DFT results

Compound & System & Method & Remark & Result \\
\hline
an adlayer of CH3 on Ru(10-15) & 1.35 nm² cell & RPBE//rev-vdW-DF2 & the surface itself rearranges; a forced packing, past saturation & mean energy of adsorption per adsorbed species at 14.8 nm⁻² (more negative = stronger binding, zero = unbound) -0.60 eV \\
CO adsorbed on Rh(111) & 1.01 nm² surface supercell & RPBE//rev-vdW-DF2 & - & mean energy of adsorption per adsorbed species at 1.0 nm⁻² (more negative = stronger binding, zero = unbound) -1.58 eV; mean energy of adsorption per adsorbed species at 4.0 nm⁻² (more negative = stronger binding, zero = unbound) -1.54 eV; mean energy of adsorption per adsorbed species at 6.0 nm⁻² (more negative = stronger binding, zero = unbound) -1.49 eV; mean energy of adsorption per adsorbed species at 7.9 nm⁻² (more negative = stronger binding, zero = unbound) -1.46 eV; mean energy of adsorption per adsorbed species at 9.9 nm⁻² (more negative = stronger binding, zero = unbound) -1.35 eV; mean energy of adsorption per adsorbed species at 11.9 nm⁻² (more negative = stronger binding, zero = unbound) -1.25 eV \\
NO adsorbed on Mo(321) & 1.11 nm² surface supercell & optB88-vdW//rev-vdW-DF2 & at best metastable in rev-vdW-DF2 & mean energy of adsorption per adsorbed species at 0.9 nm⁻² (more negative = stronger binding, zero = unbound) -3.59 eV; mean energy of adsorption per adsorbed species at 3.6 nm⁻² (more negative = stronger binding, zero = unbound) -3.68 eV \\
layer of NO adsorbed on the silicon/titanium-terminated (131) face of TiSi2 in the C54 structure (indexed with a < b < c) & 1.11 nm² surface supercell & optB88-vdW//rev-vdW-DF2 & not checked against measurements; at best metastable in rev-vdW-DF2 & mean energy of adsorption per adsorbed species at 9.0 nm⁻² (more negative = stronger binding, zero = unbound) -2.47 eV \\